First-principles data

formula; space group; functional; result
Ga2 Ru2 V3; R-3m, no. 166; r2SCAN meta-GGA; "⟨V_Bader⟩(V) 10.8 Å3; ⟨V_Bader⟩(Ru) 17.9 Å3; ⟨V_Bader⟩(Ga) 13.3 Å3"
Au5 Ga1 Zn1; Cmcm, no. 63; r2SCAN meta-GGA; "⟨V_Bader⟩(Au) 19.4 Å3; ⟨V_Bader⟩(Zn) 11.4 Å3; ⟨V_Bader⟩(Ga) 12.9 Å3"
(CH6N3)(BF4); R3m, no. 160; r2SCAN+rVV10; "⟨V_Bader⟩(C) 4.2 Å3; ⟨V_Bader⟩(H) 2.7 Å3; ⟨V_Bader⟩(B) 1.0 Å3; ⟨V_Bader⟩(N) 16.0 Å3; ⟨V_Bader⟩(F) 14.8 Å3"
Ag4HgCl8; P-1; r2SCAN+rVV10; "⟨V_Bader⟩(Ag) 17.9 Å3; ⟨V_Bader⟩(Hg) 20.7 Å3; ⟨V_Bader⟩(Cl) 28.0 Å3"
Zr2NiPt; Amm2; r2SCAN meta-GGA; "⟨V_Bader⟩(Zr) 14.1 Å3; ⟨V_Bader⟩(Ni) 18.9 Å3; ⟨V_Bader⟩(Pt) 24.8 Å3"
O4 Ta1 Zr1; I41md, no. 109; r2SCAN meta-GGA; "⟨V_Bader⟩(Zr) 10.7 Å3; ⟨V_Bader⟩(Ta) 9.9 Å3; ⟨V_Bader⟩(O) 13.3 Å3"
Al4 Ni2 Sc1 Y1; Amm2, no. 38; r2SCAN meta-GGA; "⟨V_Bader⟩(Y) 15.3 Å3; ⟨V_Bader⟩(Sc) 12.1 Å3; ⟨V_Bader⟩(Ni) 26.9 Å3; ⟨V_Bader⟩(Al) 13.2 Å3"
Ba4 La1 O12 Ru3; C2/m, no. 12; r2SCAN meta-GGA; "⟨V_Bader⟩(Ba) 23.5 Å3; ⟨V_Bader⟩(La) 17.6 Å3; ⟨V_Bader⟩(Ru) 10.1 Å3; ⟨V_Bader⟩(O) 13.5 Å3"